Calculated properties

DFT (PBEsol) gives Fe5Co3Ni2 (Cmmm) (-1% biaxial strain in the (001) plane) a calculated bandgap energy of 0.00 eV.